Calculated properties

Calculations on La2Ni2Sn (Immm) with r2SCAN+rVV10+SOC yield an average volume per atom of 21.9 Å³/atom.
With LDA, we obtain for Bi2Sb2SeSTe4 (P2/m) an average volume per atom of 29.5 Å³/atom.